## α-Al2O3 in R-3c, Zn on Al's site next to a vacancy of Al, charge -2, spin 1, about C1 symmetry, nucleus: Zn with 6 O at 1.93 to 2.20 Å, part of the defect, 3.75 Å from the atom with the most spin
DD-PBE0 on HSE06 geometries results
remark: the isotropic part lacks core polarization
⁶⁷Zn Fermi contact parameter a: -11.2 MHz
b(⁶⁷Zn) (hyperfine convention A∥ = a + 2b): 1.62 MHz

## wurtzite ZnO in P63mc, Li on Zn's site next to Li on Zn's site, charge -1, spin 1/2, about C1 symmetry, nucleus: Zn with 4 O at 1.93 to 1.99 Å, 3.55 Å from the atom with the most spin
PBEsol on HSE06 geometries results
remark: the isotropic part lacks core polarization
⁶⁷Zn Fermi contact parameter a: -3.67 MHz
b(⁶⁷Zn) (hyperfine convention A∥ = a + 2b): -0.62 MHz

## AlN, zinc substituting for aluminum adjacent to oxygen substituting for nitrogen, charge +1, spin 1/2, about Cs symmetry, nucleus: Zn with 3 N at 1.92 to 2.13 Å and 1 O at 2.15 Å, part of the defect, 2.13 Å from the atom with the most spin
HSE06 results
remark: the isotropic part lacks core polarization
⁶⁷Zn Fermi contact parameter a: -78.8 MHz
b(⁶⁷Zn) (hyperfine convention A∥ = a + 2b): 9.38 MHz

## GaInO4Zn in P2/m, #10, lithium substituting for zinc adjacent to lithium substituting for zinc, Ga and Zn ordered in rows, charge -1, spin 1/2, about Cs symmetry, nucleus: Zn with 4 O at 1.96 to 2.03 Å, 4.11 Å from the atom with the most spin, mean of 2 alike
r2SCAN on HSE06 geometries results
remark: the isotropic part lacks core polarization
⁶⁷Zn Fermi contact parameter a: -1.69 MHz
b(⁶⁷Zn) (hyperfine convention A∥ = a + 2b): 0.32 MHz

## Si, interstitial cobalt adjacent to a substitutional zinc atom, charge 0, spin 1/2, about Cs symmetry, nucleus: Zn with 4 Si at 2.29 to 2.60 Å and 1 Co at 2.40 Å, part of the defect, 2.4 Å from the atom with the most spin
r2SCAN on HSE06 geometries results
remark: the ground state is unsure; may be spin-contaminated; the isotropic part lacks core polarization
⁶⁷Zn Fermi contact parameter a: -4.58 MHz
b(⁶⁷Zn) (hyperfine convention A∥ = a + 2b): -4.99 MHz

## wurtzite GaN in P63mc, Be on Ga's site next to Zn on Ga's site, charge -1, spin 1/2, about C1 symmetry, nucleus: Zn with 4 N at 1.97 to 2.30 Å, part of the defect, 2.3 Å from the atom with the most spin
PBEsol on HSE06 geometries results
remark: the isotropic part lacks core polarization
⁶⁷Zn Fermi contact parameter a: -21.2 MHz
b(⁶⁷Zn) (hyperfine convention A∥ = a + 2b): 5.93 MHz

## bixbyite In2O3 in Ia-3, #206, zinc substituting for indium adjacent to hafnium substituting for indium, charge +1, spin 1/2, on the In site with 6 O at a mean 2.19 Å and the In site with 6 O at a mean 2.19 Å, about C1 symmetry, nucleus: Zn with 6 O at 2.06 to 2.31 Å, part of the defect, 2.08 Å from the atom with the most spin
PBEsol on HSE06 geometries results
remark: a lower, rearranged state exists; the isotropic part lacks core polarization
⁶⁷Zn Fermi contact parameter a: -34.2 MHz
b(⁶⁷Zn) (hyperfine convention A∥ = a + 2b): -7.52 MHz